[DFT-LDA] Y2Ru4BCP2 (C2/m): density of states within about 0.4 eV of the Fermi level = 0.455 states/eV per atom
[r²SCAN] GaBN2(11-20) slab (P3m1), 7.2 Å film: surface energy = 0.69 J/m²
[r2SCAN+D3(BJ)] VSe2 (P-6m2), S_Se (site 1 of 4), 1 in 24: density of states within about 0.4 eV of the Fermi level = 0.245 states/eV per atom, spin polarisation near the Fermi level = 20.20 %, net spin moment of the cell = 12 μB, largest spin moment on one atom = 1.137 μB
[SOGGA] La2Ir2Pt2P3 (I-4m2), (100) surface, 8.2 Å film: calculated band gap = 0.00 eV
[r²SCAN] Y2Pt3PdGe4 (C222), Ni substituting for Pt (4-fold site), 1 in 9: substitution energy = 0.73 eV
[GGA-PBEsol] Y6GaSn2 (P-62m): density of states within about 0.4 eV of the Fermi level = 1.378 states/eV per atom
[HSE] LaGa (C2/c), Pb_Ga, 1 in 14: density of states within about 0.4 eV of the Fermi level = 0.702 states/eV per atom
[DD-RSH-CAM] CdHgS2 (I-42d), neutral Va_S, 32-atom cell: calculated widest gap near the Fermi level = 2.066 eV, calculated gap between filled and empty levels = 2.066 eV